Formula	Case	Functional	Remark	Result
Pca2₁ HfO2 with Y on 6.25% and Ta on 6.25% of the cation sites	(001) film, -2% biaxial strain, Hf28Y2Ta2O64 SQS cell, homogeneous polarization switching with polar and spacer layers interchanged	HSE06 on r2SCAN+rVV10 geometries	not checked against measurements	switching barrier E_b 69.2 meV per formula unit
gallium nitride	substitutional Mn impurity at the Ga site complexed with a Ga vacancy defect, +2 charge state, S = 5/2, symmetry close to Cs	DD-PBE0 on HSE06 geometries	a state with opposed spins is lower; the ground state is unsure	net spin magnetization summed over all Ga sites 0.08 electrons; net spin magnetization summed over all Mn sites 2.06 electrons; net spin magnetization summed over all N sites 2.86 electrons
surface-fluorinated (-111)-oriented monoclinic HfO2 (fluorine areal density 18.3 nm⁻²)	surface F atom (bonded to Hf, and to Hf of the adsorbate; 0.4 Å above the adsorbate-free surface's top heavy atom) beside intact adsorbed Hf(NEtMe)4, adsorption density 0.76 nm⁻²	PBEsol ΔSCF on r2SCAN+rVV10 geometries	its lab check passed, but had no case like this; the surface is metastable, as it has a lower form; a bond of the surface opens	F 1s core-level binding energy (CLBE, from the surface's pre-adsorption vacuum level, aligned to one measured peak) 691.86 eV
corundum (aluminum oxide)	substitutional Cr impurity at the Al site, spin-5/2 center with charge -2 and roughly C3 symmetry	PBEsol on HSE06 geometries	-	net spin magnetization summed over all Al sites 0.12 electrons; net spin magnetization summed over all Cr sites 4.24 electrons; net spin magnetization summed over all O sites 0.64 electrons